Computed values

Compound  Space group  System  Method  Remark  Isotropic hyperfine parameter a(⁶⁹Ga) [MHz]  ⁶⁹Ga anisotropic hyperfine parameter b (A∥ = a + 2b) [MHz]
cubic gallium phosphide  -  Te incorporated on the P sublattice neighboring a vacancy on the Ga sublattice, charge -1, spin 1/2, about Cs symmetry, nucleus: Ga with 4 P at 2.35 to 2.38 Å, 2.35 Å from the atom with the most spin, mean of 2 alike  DD-PBE0 on HSE06 geometries  the isotropic part lacks core polarization  -42.2  2.77
β-gallium oxide  C2/m, No. 12  Be incorporated on the Ga sublattice neighboring S incorporated on the O sublattice, charge 0, spin 1/2, on the Ga site with 4 O at a mean 1.84 Å and the O site with 3 Ga at a mean 1.91 Å, about Cs symmetry, nucleus: Ga with 5 O at 1.93 to 2.11 Å and 1 S at 2.32 Å, 2.32 Å from the atom with the most spin, mean of 2 alike  DD-PBE0 on HSE06 geometries  this charge is never the stable one; the isotropic part lacks core polarization  -50.8  -0.84